Simulation summary

[LAK] Sr4SO3 in Pm-3m (remark: doubtful: it includes the strain energy of another functional's geometry): energy relative to the composition-weighted average of SrO and SrS in their Fm-3m forms = 224.2 meV per atom
[r2SCAN] Sr2SO in P4/mmm (remark: doubtful: it includes the strain energy of another functional's geometry): energy relative to the composition-weighted average of SrO and SrS in their Fm-3m forms = 257.1 meV per atom
[r2SCAN] Sr4S3O in Pm-3m (remark: doubtful: it includes the strain energy of another functional's geometry): energy relative to the composition-weighted average of SrO and SrS in their Fm-3m forms = 166.1 meV per atom